DFT results

[DD-RSH-CAM] hexagonal ScAlCO (P63mc), +0.8% uniaxial strain parallel to [1-100]: theoretical smallest direct gap = 3.691 eV
[optB88-vdW] HfIrGe (P-6m2): energy of formation = -0.7 eV/atom
[r2SCAN+D3(BJ)] Hg2AsI2 (P-1), at 6 GPa: lowest optical phonon at the zone centre (negative if imaginary) = 29.96 cm⁻¹
[WC] tetragonal Y2ZnIn (P4/mmm), -1.2% uniaxial strain parallel to [001]: density of states within about 0.2 eV of the Fermi level = 0.737 states/eV per atom, mean Fermi velocity = 3.111 10⁵ m/s